DFT results

Calculations on RuNb$_{7}$ (space group Im-3m, No. 229) with mBEEF yield a DOS near E$_{F}$ (about ±0.2 eV) of 1.069 states/eV per atom.
With DFT-PBEsol, we obtain for Pb2FeMoO6 (space group I4/m) a net magnetic moment μ of 0.40 μB per atom.
Calculations on AlCu$_{2}$RhSc$_{4}$ (space group R-3m, No. 166) with DFT (r2SCAN) yield a density of 5.149 g/cm3, a mean NN distance of 2.762 Å, a lattice constant a of 4.629 Å, a lattice parameter c of 22.77 Å and an Al-site bond length averaged over the 14 nearest neighbours of 3.017 Å.
With MS1, we obtain for La$_{5}$P$_{4}$Sb (space group C2/m, No. 12) a DOS near E$_{F}$ (about ±0.2 eV) of 0.108 states/eV per atom.
Calculations on Mo$_{2}$Zr$_{2}$CN$_{3}$ (space group Imm2, No. 44) with LDA (VWN) yield a DOS near E$_{F}$ (about ±0.2 eV) of 0.457 states/eV per atom.
With DFT (r2SCAN), we obtain for PtZrS$_{4}$ (space group I4$_{1}$md, No. 109) a DOS near E$_{F}$ (about ±0.4 eV) of 0.324 states/eV per atom.
With DFT (LDA), we obtain for Pt$_{2}$Zr$_{2}$Se$_{5}$Te$_{3}$ (space group Pm, No. 6) (uniaxially strained by -1.6% along [100]) a DOS near E$_{F}$ (about ±0.4 eV) of 0.282 states/eV per atom.
With OFR2, we obtain for Ni$_{7}$Co$_{2}$ (space group P-31m, No. 162) a DOS near E$_{F}$ (about ±0.2 eV) of 1.137 states/eV per atom, a spin polarisation in the vicinity of the Fermi level of -72.77 % and a maximum spin magnetic moment on a single atom of 1.734 μ_B.
Calculations on Hf4Ir3Au (space group Pm) with HISS yield a cell volume per atom of 18.1 Å^3/atom.
Calculations on Ir7Ge2Si2 (space group P3m1) with DFT (LDA) (remark: doubtful: it includes the strain energy of another functional's geometry) yield an E$_{f}$ of -0.10 eV/atom.
Calculations on V$_{5}$MnB$_{8}$ (space group C2, No. 5) (-0.5% (100) biaxial strain) with hybrid DFT (HSE06) yield a net magnetic moment μ of 0.21 μB per atom.
Calculations on WMoNb$_{2}$V$_{4}$Se$_{16}$ (space group Amm2, No. 38) with rVV10 yield a cell volume per atom of 21.6 Å^3/atom.
With OFR2, we obtain for Ti2ZnN (space group R-3m) (+2.4% uniaxial strain along [1-100], other dimensions held) a DOS near E$_{F}$ (about ±0.2 eV) of 0.633 states/eV per atom and an average band velocity magnitude at E$_{F}$ of 2.899 10⁵ m/s.
Calculations on VNbF$_{6}$ (space group I4/mmm, No. 139) with DFT-PBEsol yield a cell volume per atom of 15.8 Å^3/atom.
Calculations on NiPtHf$_{2}$Si$_{4}$ (space group Pm, No. 6) (+1.5% (001) biaxial strain) with DFT (r2SCAN) yield a lattice constant a of 5.284 Å, a b of 3.982 Å, a lattice parameter c of 5.655 Å, a density of 10.09 g/cm3, a mean NN distance of 2.508 Å and a minimum distance from Hf to its nearest neighbors of 2.694 Å.
Calculations on AgSrTeI (space group P4/nmm, No. 129) with PET-OMat-S (machine-learned potential) yield an E$_{f}$ of -1.02 eV/atom.
Calculations on Cu$_{3}$Ni$_{2}$Co$_{2}$ (space group Imm2, No. 44) (at a pressure of 4 GPa) with DFT-PBEsol yield a net magnetic moment μ of 0.59 μB per atom.
With DFT-PBEsol, we obtain for Sn$_{4}$Zr$_{4}$TiHf (space group P4/m, No. 83) a cell volume per atom of 21.6 Å^3/atom.
With EAM (force field), we obtain for Pt$_{2}$PdTa$_{3}$ (space group P4/mmm, No. 123) (remark: doubtful: it relaxed to a cell whose proportions differ from the given one's by over 8%; without LO-TO splitting) a highest-frequency Γ mode without LO–TO splitting of 151 cm^-1.
Calculations on Al$_{2}$Cu$_{3}$Mn (space group Cmmm, No. 65) (at a pressure of 8 GPa) with DFT-PBEsol yield a cell volume per atom of 11.9 Å^3/atom.
Calculations on Cu2GeTe3 (space group Fdd2) with hybrid DFT (HSE06) (remark: doubtful: it includes the strain energy of another functional's geometry) yield a total energy with respect to the Cc structure of 2.89 meV atom⁻¹.
With DFT-PBEsol, we obtain for NbNi2Si (space group Fm-3m) (remark: without LO-TO splitting) a highest-frequency Γ mode without LO–TO splitting of 266 cm^-1.
With r2SCAN+rVV10, we obtain for monoclinic SnBiSbTe₄ (space group P2₁/m) (keeping the GeBiSbTe₄ lattice) a mean NN distance of 3.022 Å and a Sn-site bond length averaged over the 6 nearest neighbours of 3.109 Å.
With DFT (r2SCAN), we obtain for Li$_{3}$SbSe$_{4}$ (space group I4/mmm, No. 139) a DOS near E$_{F}$ (about ±0.2 eV) of 0.635 states/eV per atom.